Calculations on a slab model of the orthorhombic Pca21 Hf0.5Zr0.5O2 (001) surface (free-standing, 8 cation layers) (polar axis: c, ordering: alternate Hf and Zr planes, adsorbates: none, face labels: by as-cut polarization) with r²SCAN+rVV10 (remark: this method missed its lab check; the film left that phase as it relaxed, and what it became depends on the search) yield a relaxation of the metal-layer spacing d_1,2 compared with the bulk crystal (first layer on the positive side of the polarization) of 4.9 %, a relaxation of the metal-layer spacing d_3,4 compared with the bulk crystal (first layer on the positive side of the polarization) of 3.8 %, a relaxation of the metal-layer spacing d_4,5 compared with the bulk crystal (first layer on the positive side of the polarization) of 3.1 % and a relaxation of the metal-layer spacing d_5,6 compared with the bulk crystal (first layer on the positive side of the polarization) of 3.8 %.

With r²SCAN+rVV10, we obtain for an unsupported 4-cation-layer slab model of the brookite TiO2 (111) surface (indexed with a = 9.2 Å, b = 5.4 Å, c = 5.1 Å, coverage of 4 H2O per 74 Å² on each surface) (remark: not checked against measurements) a surface relaxation of the metal-layer spacing d_1,2 compared with the bulk crystal (first layer outermost, mean of both surfaces) of 0.4 % and a surface relaxation of the metal-layer spacing d_2,3 compared with the bulk crystal (first layer outermost, mean of both surfaces) of -0.2 %.

With r²SCAN+rVV10, we obtain for a freestanding (100)-oriented rutile SnO2 (P42/mnm) film 6 cation layers thick (3 adsorbed HF per face in a 2×1 cell (30 Å²)) (remark: not checked against measurements) a surface relaxation of the metal-layer spacing d_1,2 compared with the bulk crystal (first layer outermost, mean of both surfaces) of -0.5 %, a surface relaxation of the metal-layer spacing d_2,3 compared with the bulk crystal (first layer outermost, mean of both surfaces) of -0.1 % and a surface relaxation of the metal-layer spacing d_3,4 compared with the bulk crystal (first layer outermost, mean of both surfaces) of -0.1 %.